At the PET-OMAD-S (machine-learned potential) level, InAl2P2As [No. 119] shows an enthalpy of formation of -0.39 eV per atom.
At the PBEsol level, AlIn2P2As [No. 119] shows an enthalpy of formation of -0.30 eV per atom.